Simulation summary

K4CuP2 (R-3m, no. 166) was studied in DFT-PBEsol, where its magnetic moment per atom equals 0.1 Bohr magnetons per atom.

layered perovskite K2NiF4 (shear strain of +1.12% between the [100] and [001] directions) was studied in LDA+U, where its magnetic moment per atom equals 0.0 Bohr magnetons per atom.

Within DFT-PBE, stannite Cu2MnSnSe4 is found to have a magnetic moment per atom of 0.6 Bohr magnetons per atom.

Within DFT-PBEsol, FeLa2BiO6 (R-3, no. 148) (+1.6% [1-100] uniaxial strain) is found to have a magnetic moment per atom of 0.5 Bohr magnetons per atom.